## 1T-PtSe2 (P-3m1)
r2SCAN+rVV10 results
remark: doubtful: it relaxed to a cell whose proportions differ from the given one's by over 8%
electronic density of states near the Fermi level (within about 0.2 eV): 0.110 states/eV per atom

## Ni2Zn2SbAs (P4mm)
DFT-PBEsol results
electronic density of states near the Fermi level (within about 0.2 eV): 0.409 states/eV per atom
G_VRH: 48.02 GPa
E_Hill: 128.0 GPa
C11: 169.2 GPa
C12: 125.2 GPa
C13: 87.07 GPa

## GaBNP (P3m1)
PBEsol+D3 results
electronic density of states near the Fermi level (within about 0.2 eV): 0.216 states/eV per atom

## TaMoSe3Te (P3m1)
SCAN results
electronic density of states near the Fermi level (within about 0.2 eV): 0.610 states/eV per atom

## Ti3VC2N2 (R3m), -3% biaxial strain in the (0001) plane
DFT-PBEsol results
electronic density of states near the Fermi level (within about 0.2 eV): 0.392 states/eV per atom
strain-induced change in total energy: 33.70 meV per atom
average in-plane stress (σ_xx + σ_yy)/2 (tensile > 0): -19.72 GPa

## rutile VO2 (P42/mnm)
DFT-PBEsol results
electronic density of states near the Fermi level (within about 0.2 eV): 0.506 states/eV per atom
spin polarization near E_F: 82.17 %

## Co3Ti3GeSi2 (P-62m), -0.8% isotropic strain within the (0001) plane
optB86b-vdW results
electronic density of states near the Fermi level (within about 0.2 eV): 0.746 states/eV per atom

## L12 Au3Ni
DFT-PBE results
remark: doubtful
electronic density of states near the Fermi level (within about 0.2 eV): 0.743 states/eV per atom
⟨v_F⟩: 4.100 10⁵ m/s

## TaFeBa2O6 (P4/mmm), -2% isotropic strain within the (001) plane
rev-vdW-DF2+U results
remark: not the ground state
electronic density of states near the Fermi level (within about 0.2 eV): 0.045 states/eV per atom
spin polarization near E_F: -32.84 %
max. atomic spin moment m_s: 4.273 μB

## SnCdPAs (R3m)
DFT-r2SCAN results
remark: doubtful
electronic density of states near the Fermi level (within about 0.2 eV): 0.048 states/eV per atom

## Ti2S2SeTe (P3m1)
PBE+D3(BJ) results
electronic density of states near the Fermi level (within about 0.2 eV): 0.378 states/eV per atom

## SnGe (I-4m2)
DFT (LDA) results
electronic density of states near the Fermi level (within about 0.2 eV): 0.424 states/eV per atom
⟨v_F⟩: 12.81 10⁵ m/s

## Al2YBN4 (P3m1)
rev-vdW-DF2 results
electronic density of states near the Fermi level (within about 0.2 eV): 0.152 states/eV per atom

## GaS (P63/mmc), starting from the NiAs-type structure
DFT-PBE results
electronic density of states near the Fermi level (within about 0.2 eV): 0.296 states/eV per atom
⟨v_F⟩: 7.610 10⁵ m/s

## β-FeB, spin-restricted
DFT-r2SCAN results
electronic density of states near the Fermi level (within about 0.2 eV): 0.900 states/eV per atom

## IrMn3 (P63/mmc), +3% uniaxial strain parallel to [1-100]
DFT-PBE results
electronic density of states near the Fermi level (within about 0.2 eV): 1.098 states/eV per atom
strain-induced change in total energy: 11.09 meV per atom
σ (uniaxial, tension positive): 10.45 GPa